First-principles data

r2SCAN+rVV10 on rev-vdW-DF2 geometries gives an ordered monolayer of the alkyne C6H10 (R-C≡CH → RCC* + ½ H2, R = butyl) on clean W(110) (packing density 4.04 molecules/nm², 2 per supercell) (remark: this kind of calculation missed its lab check; such changes were mostly too negative) a work function change upon coating of -1.17 eV.
DD-RSH-CAM gives a Pt atom occupying a Si lattice site in zincblende Ge<sub>0.5</sub>Si<sub>0.5</sub> a ZPL (h⁺ capture at q = -1) of 0.78 eV.
ωB97M-V//ωB97X-D3(BJ) predicts that gaseous ZrCpMe (name: (cyclopentadienyl)(methyl)zirconium) has a positive-ion energy change on relaxing from the neutral's geometry of -0.15 eV.
HSE06 gives a La atom occupying a Sb lattice site in rhombohedral Sb<sub>2</sub>Te<sub>3</sub> [R-3m] (chemical potentials referenced to the elemental phases) (remark: an unsure finite-size correction; a hybrid suits this metal reservoir poorly; not checked against measurements) a formation energy with the Fermi level at midgap of -3.73 eV, a favoured charge state with the Fermi energy at the middle of the band gap of 0.00 e and a formation energy in the 0 charge state with the Fermi level at the valence band maximum of -3.73 eV.
PBE0-D3(BJ)//ωB97X-D3(BJ) gives the gas-phase dissociative ionization e⁻ + Zr(O)H → ZrH + O⁺ + 2 e⁻ (remark: not checked against measurements; a ground state's spin is unsure) a thermochemical threshold at 0 K of 21.53 eV.
HSE06 gives Mg substituting for Sn in free-standing monolayer 1T-SnS<sub>2</sub> (remark: not checked against measurements) a formation energy when neutral (from hcp Mg and α-Sn) of -0.18 eV.
LAK on r2SCAN geometries predicts that an O atom (bonded to 3 In; 2.86 Å from the defect) at interstitial H (charge -1; as H on metal; nearest metals In at 1.9 Å, In at 1.9 Å, In at 2.6 Å, In at 2.6 Å and In at 3.8 Å) in amorphous In<sub>2</sub>O<sub>3</sub> (remark: such values missed their lab check; a learned potential made the glass; usually not the lowest form at this charge) has a C_Q(¹⁷O) of 4.70 MHz.
r2SCAN gives a Ga atom (bonded to 5 O; 2.55 Å from the defect) at interstitial H (charge -1; as a hydroxyl; nearest metals Ga at 2.6 Å, Ga at 2.6 Å, Ga at 2.7 Å, Ga at 2.8 Å and Ga at 2.8 Å) in a-In-Ga-O (cation ratio In:Ga = 1:5) (remark: not checked against measurements; a learned potential made the glass; metals trap two of the electrons, and in HSE06 such forms are almost never as stable as charge +1; includes a lasting rearrangement of the glass; without the cell's charged background, about 0.2 eV higher per unit of positive charge; with the core hole its sign may differ) an initial-state Ga 1s core-level binding energy shift relative to the Ga average in the defect-free film of 0.30 eV and a Ga 1s BE shift (initial state only, same atom, defective minus pristine) of -0.17 eV.
LDA predicts that O-deficient orthorhombic Pca2_1 Hf<sub>0.75</sub>Zr<sub>0.25</sub>O<sub>2</sub> with uncompensated vacancies on 3.12% of the O sites (zero pressure, single Hf<sub>24</sub>Zr<sub>8</sub>O<sub>62</sub> SQS realization, uniform (no nucleation or domain walls) switching via Pbcm with through-plane O displacement past the cations) (remark: not checked against measurements) has an activation barrier for ferroelectric switching of 129.8 meV per formula unit, an energy difference between the reversed and initial states at fixed dopant positions of 1.3 meV per formula unit and a P<sub>sp</sub> (half the switching charge along c) of 65.5 μC cm⁻².
ωB97X-D3(BJ) predicts that gaseous Zr(NEt2) (name: (diethylamido)zirconium) (remark: a ground state's spin is unsure) has a Zr–N distance of 1.973 Å.
PBEsol on HSE06 geometries gives Fe on Si's site in 4H-SiC [P63mc] (4H polytype, charge +2, spin 1, on the hexagonal site of Si, about C3v symmetry, nucleus: Si with 4 C at 1.88 to 1.89 Å, 5.33 Å from the atom with the most spin, mean of 9 alike) (remark: may be spin-contaminated) an atomic spin population (Voronoi partitioning) of 0.000 electrons.
rev-vdW-DF2//r2SCAN+rVV10 predicts that the reaction [C4H7O2]* + Hf(NMe2)4 → NMe2* + [C4H7O2]Hf(NMe2)3* (Hf(NMe2)4 = tetrakis(dimethylamido)hafnium) at a full inhibitor layer of butanoic acid (bound by nPrCOOH → C4H7O2* + ½ H2; 6.3 per nm²) on clean Ru(0001) (lateral cell area: 1.57 nm²) (remark: not checked against measurements; a surface atom is drawn up, over an unknown barrier; from a constrained structure, not a true saddle; its electronic state is in doubt) has a transition-state energy referenced to the reactants at infinite separation of 8.80 eV and a reaction barrier from the adsorbed state of 9.28 eV.